{"formula": "half-Heusler MgPtSb", "xc": "LDA", "mean atomic volume [A^3/atom]": 20.5}
{"formula": "WMoSe6", "sg": "P4/mmm", "xc": "PET-MAD-S 1.6 (machine-learned potential)", "mean atomic volume [A^3/atom]": 29.3}